formula	symmetry	system	method	remark	result
La2W2O9	P-1	K substituting for W (5-fold site), 1 in 4	BLYP	-	net μ_spin per cell 5 μB; largest local magnetic moment (spin contribution) 1.063 μB
Rh5NiIn6	P2/m, monoclinic	-	r2SCAN+rVV10	-	mean atomic volume 16 Å³/atom
Sc3RuCoAlGa3	P-6, hexagonal	-	MACE-MPA-0 (machine-learned potential)	-	C44 65.98 GPa; highest Gamma-point phonon wavenumber of the calculated cell 283.6 1/cm; alloy formation enthalpy from the P-6 parent compounds Sc3RuCoGa4 and Sc3RuCoAl4 30.43 meV per atom; VRH Poisson's ratio 0.267; polycrystalline longitudinal sound velocity 5.596 km s⁻¹; transverse elastic wave velocity in the polycrystal 3.156 km s⁻¹
In6Se3S2	C2/m, monoclinic	neutral sulfur-site vacancy, 33 atoms per supercell	optB88-vdW	-	N(E) within ~0.4 eV of E_F 0.212 states/eV per atom
RhPt2Sn4	R-3m, rhombohedral	-	PET-OMAD-S (machine-learned potential)	without LO-TO splitting	highest Γ-point phonon frequency 202 1/cm
KLiMgO2	C2/m, monoclinic	neutral magnesium-site vacancy, 30 atoms per supercell	DD-RSH-CAM	-	net μ_spin per cell 2 μB; largest local magnetic moment (spin contribution) 0.769 μB
CsNa2H2F	Immm, orthorhombic	-	GGA-PBEsol	-	mean atomic volume 18 Å³/atom
delafossite LaCuO2	-	cadmium-on-lanthanum substitution, substituted fraction x = 1/8	HSE06	-	calculated largest gap near E_F 3.382 eV; calculated gap between the highest occupied and lowest unoccupied levels 0.000 eV; net μ_spin per cell 1 μB; largest local magnetic moment (spin contribution) 0.138 μB
In5Bi2Te	Fmm2, orthorhombic	neutral bismuth-site vacancy, 32 atoms per supercell	r²SCAN	-	average outward relaxation of the first-neighbor shell around the defect -0.072 Å; maximum host-atom displacement 0.156 Å
CrRh	Cmmm	(100) surface, 8.6 Å film	MACE-MPA-0 (machine-learned potential)	-	surface energy σ 2.4 J/m2
Nb3V	Fm-3m, cubic	neutral niobium-site vacancy (next to 4 Nb and 4 V), 32-atom host supercell, V-rich regime	LDA	doubtful: it includes the strain energy of another functional's geometry	E_form 3.3 eV
Ir3Pt	C2/m, monoclinic	nickel-on-platinum substitution, substituted fraction x = 1/9	r²SCAN	-	N(E) within ~0.4 eV of E_F 1.056 states/eV per atom